First-principles data

Q: What does a mean-field microkinetic model on RPBE//rev-vdW-DF2 (worse than guessing on published processes) give for thermal ALD of TiAl on Al-terminated γ-TiAl(110) from TiCpCl3, then Al(CH3)3, then H2 (doses: 10 Pa for 2 s then 100 Pa for 10 s then 100 Pa for 10 s, with 5 s purges) (remark: this model missed its lab check; the model has no sink for the precursor's carbon, so any that stays limits growth; saturation is unsure, as dense layers rebuild the surface; no growth of TiAl, with solid C favoured; that may be false, as this functional puts deposition too far uphill; not yet steady)?
A: The net Al growth per cycle (300 °C) is 0.00 atoms/nm² and the net Ti growth per cycle (300 °C) is 0.00 atoms/nm².